Computed values

compound	space group	method	result
LaCoIrSn2	#129	r2SCAN meta-GGA	La 5d contribution to N(E_F) in states per eV per La atom 0.56; La 4f contribution to N(E_F) in states per eV per La atom 0.077; Co 3d contribution to N(E_F) in states per eV per Co atom 0.86; Ir 5d contribution to N(E_F) in states per eV per Ir atom 0.31; Sn 5s contribution to N(E_F) in states per eV per Sn atom 0.024; Sn 5p contribution to N(E_F) in states per eV per Sn atom 0.25
La2RhIrGa4	#38	r2SCAN meta-GGA	imaginary part of the interband dielectric function at 3 eV 14; imaginary part of the interband dielectric function at 5 eV 8.0
SrAg6Al2	#123	r2SCAN meta-GGA	ω_p 5.38 eV; root mean square (RMS) electron velocity on the Fermi surface 7.74 ×10⁵ m/s; electrical resistivity times electron MFP 14.0 ×10⁻¹⁶ Ω m²; minimum plasma frequency 4.71 eV; plasma frequency along the direction where it is highest 5.69 eV; resistivity–mean free path product along the best axis 12.4 ×10⁻¹⁶ Ω m²
Sr2InRuO6	#14	r2SCAN meta-GGA	net magnetization 0.0 μB/atom
ordered Ba3PBr0.5Cl1.5	#12	r²SCAN+rVV10	shortest Ba–P distance 3.06 angstrom; shortest Ba–Cl distance 3.18 angstrom; shortest Ba–Br distance 3.29 angstrom
NbRuPd2	#51	r2SCAN meta-GGA	imaginary part of the interband dielectric function at 3 eV 28; imaginary part of the interband dielectric function at 5 eV 9.3
C10H12O4S	#4	r²SCAN+rVV10	B/G ratio 1.83; longitudinal sound velocity 3.70 km/s; v_t 2.08 km/s; Debye sound velocity v_D 2.31 km/s; Debye temperature 327 K; minimal lattice thermal conductivity (k_min) 0.98 W m⁻¹ K⁻¹
BaCu2Zn	#166	r2SCAN meta-GGA	avg. Bader charge (Ba) 1.14 e; avg. Bader charge (Cu) -0.49 e; avg. Bader charge (Zn) -0.17 e
Ca2NiIr2	#71	r2SCAN meta-GGA	density of states at the Fermi level 0.43 per eV per atom
Na3AmCl6	R3	r²SCAN+rVV10	effective density of states in the valence band at 300 K 1.4e+21 cm⁻³; separation of the two highest valence bands in the VBM spin channel 0.00 eV; ΔE to VB top of opposite spin 1.64 eV
Ta3Pd2	I4/mmm	r2SCAN meta-GGA	density of states at the Fermi energy including spin-orbit interaction 0.66 per eV per atom
V2Pd9Zn	#123	r2SCAN meta-GGA	G 66.8 GPa; E 178 GPa; ν 0.33; volumetric mass density 10.7 g cm⁻³; bulk modulus B 179 GPa; A^U 1.3